| crystal | symmetry | case | functional | remark | result |
|---|---|---|---|---|---|
| MgYRh | P31m | Zr substituting for Y, 1 in 9 | DFT (LDA) | doubtful: it includes the strain energy of another functional's geometry | substitution energy 0.6 eV |
| TcCoSr2O6 | I4/m | - | HISS | not the ground state | net magnetic moment 0.2 μB per atom |